| Crystal | Symmetry | System | Theory | Tensile surface stress averaged over directions [N/m] |
|---|---|---|---|---|
| orthorhombic BaAl2Si2 | Cmcm, orthorhombic | (001) surface plane, top layer half a layer of Ba, then Si | r²SCAN | 1.5 |
| tetragonal RhPtIn4 | P4/mmm, tetragonal | (101) surface plane, top layer 2 In, then RhPt | r²SCAN | 0.4 |
| Ca2SeS | R-3m | (21-34) surface, ending in Ca2SeS over Ca2SeS | r²SCAN | 0.5 |
| Nb5MoSn2 | P-4m2 | (001) surface, ending in half a plane of Nb over Nb2Sn | r²SCAN | 1.8 |
| Li2LaTa2O7 | I4/mmm | (001) surface, ending in half a plane of Li over O | r²SCAN | -1.5 |
| Ba7Bi3O2 | I4/mmm | (103) surface, ending in half a plane of Bi over Ba | r2SCAN+rVV10 | 0.4 |
| tetragonal Ag2CuSbS4 | I-42m, tetragonal | (001) surface plane, top layer half a layer of Ag, then 2 S | r²SCAN | -0.4 |
| monoclinic La4IrO7 | C2/m, monoclinic | (20-1) surface plane, top layer O, then La | r²SCAN | 2.8 |
| orthorhombic SrIr | Cmcm, orthorhombic | (001) surface plane, top layer SrIr, then SrIr | r²SCAN | 1.1 |
| cubic ordered Sn0.125Ge0.875 | P-43m, cubic | (100) surface plane, top layer half a layer of Ge, then 2 Ge and SnGe | r²SCAN | 1.1 |
| orthorhombic BaPdAs2 | Cmcm, orthorhombic | (010) surface plane, top layer As, then Ba | r²SCAN | 0.3 |
| YbHCl | P4/nmm | (103) surface, ending in YbCl over H | r²SCAN | 0.3 |
| rhombohedral CdSn2As2 | R-3m, rhombohedral | (0001) surface plane, top layer Sn, then As | r2SCAN+rVV10 | 1.2 |
| tetragonal Ba3Nb5O15 | P4/mbm, tetragonal | (100) surface plane, top layer O (out of NbO2), then NbO | r²SCAN | 0.0 |
| orthorhombic YNiAl4 | Cmcm, orthorhombic | (112) surface plane, top layer Al, then Ni | r²SCAN | 1.4 |
| orthorhombic Rb3Cu2Cl7 | Ccce, orthorhombic | (010) surface plane, top layer Cl, then Rb | r2SCAN+rVV10 | 0.1 |
| monoclinic Zr4Co2In4Sn | P2/m, monoclinic | (001) surface plane, top layer half a layer of Sn, then ZrIn | r²SCAN | 1.4 |
| rhombohedral SrAg4Sb2 | R-3m, rhombohedral | (10-14) surface plane, top layer Ag, then Ag and SrSb2 | r²SCAN | 0.5 |
| monoclinic Sc5SbSe5 | C2/m, monoclinic | (010) surface plane, top layer Sc5SbSe5, then Sc5SbSe5 | r²SCAN | 1.2 |
| monoclinic Sn2OF2 | C2/m, monoclinic | (100) surface plane, top layer Sn, then 2 F | r2SCAN+rVV10 | 0.0 |
| rutile niobium dioxide | P4_2/mnm, tetragonal | (001) surface plane, top layer NbO2, then NbO2 | r²SCAN | 2.1 |
| cubic TmBe13 | Fm-3c, cubic | (110) surface plane, top layer half a layer of TmBe, then Be | r²SCAN | 1.3 |
| hexagonal Ta3GaC2 | P6_3/mmc, hexagonal | (10-10) surface plane, top layer 0.5 Ga (out of TaGa), then Ta (out of TaC), C (out of TaC), TaGa0.5 (out of TaGa) and TaC | r²SCAN | 1.8 |
| tetragonal Sc2MnRh5B2 | P4/mbm, tetragonal | (110) surface plane, top layer half a layer of Mn, then ScRh2 | r²SCAN | 2.2 |
| TiCuB | Cmcm | (100) surface, ending in TiCuB over TiCuB | r²SCAN | 0.6 |
| tetragonal BaMnPF | P4/nmm, tetragonal | (102) surface plane, top layer MnF, then Ba | r²SCAN | 0.7 |
| cubic BaBi3 | Pm-3m, cubic | (110) surface plane, top layer half a layer of Bi, then BaBi | r2SCAN+rVV10 | 0.1 |
| cubic YCu4Au | F-43m, cubic | (110) surface plane, top layer half a layer of Cu, then YCu2Au | r²SCAN | 1.3 |
| Nb6MoMn | I4/mmm | (101) surface, ending in half a plane of Mn over Nb | r²SCAN | 2.6 |
| orthorhombic YNiPb | Pnma, orthorhombic | (101) surface plane, top layer Y, then YNiPb | r²SCAN | 0.3 |
| orthorhombic Sc3Ni2Si3 | Cmcm, orthorhombic | (010) surface plane, top layer 2 Sc, then 2 Si | r²SCAN | 0.9 |
| tetragonal CaCuO2 | P4/mmm, tetragonal | (001) surface plane, top layer half a layer of CuO2, then Ca | r²SCAN | -0.1 |